Simulation summary

DFT-HSE06 run on tetragonal CdSnAs2(110)/cubic InAs(110) heterostructure (remark: not checked against measurements) finished: valence band offset of CdSnAs2 with respect to InAs = 0.06 eV, conduction band offset of CdSnAs2 with respect to InAs = -0.04 eV